DFT results

At the r²SCAN level, Ti2V2Ru (space group R-3m, rhombohedral) shows a lowest zone-center optical phonon frequency (negative if imaginary) of 177.9 cm⁻¹.

According to PBEsol, Lu2PdAg (space group P4/mmm, tetragonal) has a lowest zone-center optical phonon frequency (negative if imaginary) of 70.33 cm⁻¹.

At the PET-MAD-S 1.6 (machine-learned potential) level, LaYSeTe (space group R3m, rhombohedral) shows a lowest zone-center optical phonon frequency (negative if imaginary) of 102.4 cm⁻¹.

According to Tersoff (force field), SiGe (space group P3m1, trigonal) (external pressure of 1.5 GPa) has a lowest zone-center optical phonon frequency (negative if imaginary) of 71.75 cm⁻¹.